Simulation summary

GaAs(110) slab with 6.7 HCl per nm² adsorbed on its originally bare surface, 1.35 nm² cell by r2SCAN+rVV10 (remark: a rebuilt layer, which a real surface needn't reach) → average Bader charge on added Cl atoms coordinated to 1 Ga -0.60 e, mean Cl-Ga bond length for added Cl bonded to 1 Ga 2.171 Å
aqueous conversion of [Zr(C5H8NO4)(OH)3(H2O)] (distorted octahedral, singlet, ligand bound by 2 carboxyl O, protonated at amine N) to [Zr(C5H7NO4)(OH)2(H2O)] (octahedral, singlet, ligand bound by 1 amine N and 2 carboxyl O), balanced by liquid water; ligand, in any protonation state: L-glutamate by r2SCAN-D4/SMD//B3LYP-D4 with no outer waters (remark: not checked against measurements) → standard Gibbs energy change at 25 °C 8.0 kJ/mol
adsorbate-free α-Fe₂O₃(01-12), reaction Fe(HCOO)3* + 3 H* (on O) → Fe vacancy holding 3 H + Fe(HCOO)3(g) at a top Fe atom (originally bonded to 5 O), 1.35 nm² cell by r2SCAN+rVV10 (remark: not checked against measurements; a state may be metastable; the last uptake includes an O atom's return to its site) → energy cost of releasing the etch product from the surface into the gas phase 4.55 eV
single Zn atom on Se-deficient freestanding monolayer GaSe, one Se atom removed from the top surface by rev-vdW-DF2 on r2SCAN+rVV10 geometries (remark: the same calculation in r2SCAN+rVV10 missed its lab check; may not be converged; a lower state that displaces an atom of the sheet isn't counted) → E_ads at the most favorable site, referenced to the isolated atom, positive for binding 0.11 eV, energy of the most strongly bound site measured from the adatom state on the pristine sheet 0.00 eV
gaseous PMe2(tBu)⁺, doublet, cation of: (tert-butyl)dimethylphosphine by ωB97X-D3(BJ) → Hirshfeld charge q(P) 0.45 e, stockholder (Hirshfeld) charge on each methyl ligand 0.15 e, Hirshfeld charge on the tert-butyl group 0.25 e, P Hirshfeld spin population 0.71, Hirshfeld spin population of each methyl group bound to the central atom 0.09, Hirshfeld Nα − Nβ on the tert-butyl ligand 0.11
amorphous ternary oxide containing gallium and zinc in a mole ratio of 5 to 1, O atom (bonded to 3 Ga at 1.87 to 1.91 Å), defect-free, quenched sample 3 by r2SCAN with semicore states (remark: such values missed their lab check; a learned potential made the glass; the sign means little, as η is near 1) → electric quadrupole coupling constant C_Q of the O-17 nucleus 3.73 MHz
α-Al2O3 in R-3c, La on Al's site next to Y on Al's site, charge +2, spin 1, about C1 symmetry, nucleus: Al with 5 O at 1.78 to 2.01 Å, 2.28 Å from the atom with the most spin by r2SCAN on HSE06 geometries → ²⁷Al nuclear quadrupole coupling constant (NQCC) 7.33 MHz, spin-up minus spin-down electron count in the atom's Voronoi cell -0.004 electrons
fragmentation of adsorbed Si₃H₈ into adsorbed SiH₃SiH₂SiH₂ and one hydrogen adatom on the Si-terminated (112) face of tetragonal WSi₂ with silicon predeposited at an areal density of 14.5 atoms/nm², 1.24 nm² cell by RPBE//rev-vdW-DF2 (remark: the surface itself rearranges; an adsorbed state may be short-lived; the barrier may be far too high, as the path may not begin at the reactant's lowest pose; the search may have missed a lower arrangement of the layer) → Ea of the reverse step, with the products adsorbed apart as the reference 1.68 eV
InN:Te (P6_3mc, N_Te = 8.9×10²⁰ cm⁻³, substitutional on 2.78% of the N sublattice), periodic array of neutral dopants, at the undoped r2SCAN lattice, no spin-orbit coupling by HSE06 on r2SCAN geometries (remark: not checked against measurements) → EF relative to the CB edge (undoped host, equal number of excess electrons, jellium countercharge) 1.596 eV
orthorhombic Hf0.5Zr0.5O2(100) on amorphous SiO2, O atom (bonded to 1 Si at 1.62 Å, 1 Zr at 2.17 Å and 1 Hf at 2.45 Å; 2.9 Å from the defect's centre; 0.2 Å into the amorphous SiO2 from the interface) at an O vacancy with added Cl (charge +1; 0.6 Å into the orthorhombic Hf0.5Zr0.5O2 from the interface) in a stack by r2SCAN ΔSCF on HSE06 geometries (remark: atoms' shifts narrowly missed their lab check; one small model of the interface; the alloy is an ordered stand-in; includes this model's interface dipole) → O 1s XPS shift relative to the mean line of pristine orthorhombic Hf₀.₅Zr₀.₅O₂ 0.84 eV
wet-chemical oxidation of the Ge–Ge bond in the germanium model GeH₂(GeH₃)-GeH₃ with aqueous HOCl as the oxidant, 3 further explicit waters, etchant at 1 mol/L, one-step oxidation by LC-ωPBE-D3(BJ)/SMD//B3LYP-D4 (remark: this method missed its lab check; the change with temperature is unreliable; B3LYP-D4 and ωB97M-V disagree, so the saddle may be misplaced; only the oxidant's O transfer was searched, and its Cl transfer may be much faster; ωB97M-V's barriers for Ge and SiGe are far above those from measured etch rates) → base-10 logarithm of the per-bond Eyring rate in s⁻¹ at 80 °C and an etchant concentration of 1 mol L⁻¹ -13.7
monoclinic hafnium oxide in P2₁/c, No. 14, Sc_Hf–Cuᵢ, net spin 0 μB at charge +2 and 1 μB at charge +1 by DD-r2SCAN (remark: the host also self-traps holes; such barriers missed their lab check, and real ones can be far lower) → classical h⁺ capture barrier (CCD curve crossing, q_initial = +1) 0.00 eV, Marcus activation energy for hole capture by the defect in charge state +1 0.00 eV
amorphous ternary oxide containing indium and zinc in a mole ratio of 1 to 3, Zn atom (bonded to 4 O; 3.63 Å from the defect) at an O vacancy (charge +2; the missing O was bonded to 4 Zn; nearest metals Zn at 1.8 Å, Zn at 1.9 Å, Zn at 2.0 Å, Zn at 2.1 Å and Zn at 3.0 Å) by r2SCAN (remark: such values missed their lab check; a learned potential made the glass; the sign means little, as η is near 1) → C_Q(⁶⁷Zn) 17.3 MHz, asymmetry parameter η of the electric field gradient tensor 0.94
β-Si3N4(0001) with 6.0 NH2 and 6.0 NH per nm², then modified (NH2 replaced by Br: 0.7 per nm²), recoil ejection of SiBr from the surface, kick along the outward normal to the group SiBr as a whole, which has 3 Si-N bonds to the surface and whose Si lies 2.30 Å below the highest atom, 1.50 nm² cell at 0 K, one trajectory after a recoil of 64.16 eV, the departing fragment being the kicked atoms with any ligands that hung on them, less any that have broken away by r2SCAN molecular dynamics → Δz of the departing fragment at 5.05 fs 0.54 Å, Δz of the departing fragment at 10.12 fs 1.06 Å, Δz of the departing fragment at 15.23 fs 1.57 Å, Δz of the departing fragment at 20.34 fs 2.06 Å, Δz of the departing fragment at 25.47 fs 2.55 Å, Δz of the departing fragment at 30.62 fs 3.02 Å
inward-diffusion transition state of N at the stepped Mo(321) surface, the most weakly bound atom of an adsorbed layer of 5.4 N atoms/nm² (3 per cell), with the others left on the surface, between its most stable site up to 2.15 Å deep and that 2.15 to 4.3 Å deep by rev-vdW-DF2 → frequency ν of the softer of the two N vibrations perpendicular to the diffusion path, host held fixed 563 cm⁻¹, upper transverse-mode frequency of nitrogen in the rigid-lattice approximation 665 cm⁻¹
reaction Ru(Me-amd)2(CO)2* → Ru(CH3NC(CH3)NCH2)(Me-amd)(CO)2* + H* on Ru(0001) precovered with 13.2 Al per nm², 1.59 nm² cell, Me-amd: N,N'-dimethylacetamidinate by rev-vdW-DF2 (remark: this method missed its lab check on clean surfaces' barriers; the barrier may be too high, as the path starts above the reactants' lowest state; the surface itself rearranges; the layer rearranges into a higher form than its reference, and a lower one may exist; the search may have missed a lower arrangement of the layer; the clean surface was searched harder than the layer; it binds differently on the clean surface) → coverage-induced shift of the transition-state energy from its clean-surface value, both relative to the gas phase 4.56 eV
Ti in place of Ga at the 180° domain wall on (21-30) in wurtzite GaN, an IDB* with a kink every 2½ cells, whose step moves those kinks, charge +1, one defect per 87 Å² of wall by r2SCAN+rVV10 (remark: not checked against measurements) → energy barrier for moving the defect-free domain wall over the same wall area 1.138 eV
pristine InAs(110), surface In atom (bonded to 3 As, and to Cl of the adsorbate; 0.3 Å below the adsorbate-free surface's top heavy atom) beside the adsorbed product of the step HfCl4 → HfCl3* + Cl*, coverage 0.64 per nm² by r2SCAN on r2SCAN+rVV10 geometries (remark: the product may have lower forms) → In Bader charge (ground state) 0.99 e, final-state Bader charge of In, including the core-hole charge 1.13 e
cubic carbon in Fd-3m, No. 227, V_C–V_C, charge -1, spin 1/2, about Cs symmetry, nucleus: C with 3 C at 1.50 Å, with the most spin, mean of 2 alike by PBEsol on HSE06 geometries (remark: may be spin-contaminated) → isotropic HFCC for ¹³C 174 MHz, dipolar part of the ¹³C hyperfine interaction, (A∥ − A_iso)/2 36.7 MHz, spin-up minus spin-down electron count in the atom's Voronoi cell 0.355 electrons
amorphous ternary oxide containing gallium and zinc in a mole ratio of 1 to 5, O atom (bonded to 4 Zn; 2.77 Å from the defect) at interstitial H (charge -1; as a hydroxyl; nearest metals Zn at 2.4 Å, Zn at 2.5 Å, Zn at 2.6 Å, Zn at 2.6 Å and Zn at 2.8 Å) by HSE06 on r2SCAN geometries (remark: such values missed their lab check; a learned potential made the glass; it may ionize in a larger cell; metals trap two of the electrons, and in HSE06 such forms are almost never as stable as charge +1; includes a lasting rearrangement of the glass) → electric quadrupole coupling constant C_Q of the O-17 nucleus 4.13 MHz
BP:Cd (F-43m, [Cd] = 2.7×10²¹ cm⁻³, 6.25% of the B sublattice), periodic array of neutral dopants, at the undoped r2SCAN lattice, no spin-orbit coupling by LAK on r2SCAN geometries (remark: not checked against measurements; its carriers are neither clearly free nor bound; the valence band edge is ill-defined) → calculated in-gap impurity band centroid above the valence band edge 0.25 eV, calculated lower edge of the impurity band (IB) in the bandgap relative to EV -0.16 eV, calculated high-energy edge of the impurity band in the forbidden gap, measured from the top of the valence band 0.78 eV, degree of filling of the impurity band in the forbidden gap 59 %, Cd character of the in-gap impurity band 15 %, in-gap IB weight on the NN atoms of Cd 34 %
interstitial carbon close to the interface of SiO₂ with the (11-20) face of 4H-SiC, 4.6 Å into the amorphous SiO2 from interface 2, bonded to 1 O + 1 Si at charge +2, bonded to 1 O + 2 Si at charge -2 by HSE06 (remark: one site in one model; a metastable level; includes a wider rearrangement of the stack; its rebonding leaves an atom further out short of a bond; not converged with the cell's size; this method missed its lab check) → (+2/+1) charge transition level above the VBM of 4H-SiC 1.69 eV, +2/+1 transition level below the CBM of 4H-SiC 1.45 eV, defect level (+2/+1) above EV of a-SiO₂ 3.90 eV, EC − Et (+2/+1, a-SiO₂) 3.58 eV
wurtzite aluminum nitride in P6₃mc, No. 186, Y_Al–Nᵢ, charge +1, spin 1, about C1 symmetry, nucleus: Al with 4 N at 1.81 to 1.86 Å, 1.81 Å from the atom with the most spin by PBEsol on HSE06 geometries (remark: the isotropic part lacks core polarization) → a_iso(²⁷Al) 11.9 MHz, ²⁷Al anisotropic hyperfine constant b (A∥ = a + 2b) 3.84 MHz
amorphous ternary oxide containing gallium and zinc in a mole ratio of 2 to 1, O atom (bonded to 2 Ga and 1 Zn; 2.62 Å from the defect) at an O vacancy holding one H (charge +1; as H on metal; the missing O was bonded to 2 Ga and 1 Zn; nearest metals Ga at 1.6 Å, Zn at 2.4 Å, Ga at 2.4 Å, Ga at 3.1 Å and Ga at 3.1 Å) by r2SCAN (remark: not checked against measurements; a learned potential made the glass; without the cell's charged background, about 0.2 eV higher per unit of positive charge; with the core hole its sign may differ) → initial-state chemical shift of the O 1s binding energy from its mean in the defect-free film -0.21 eV, defect-induced initial-state shift in the O 1s binding energy of the same atom 0.04 eV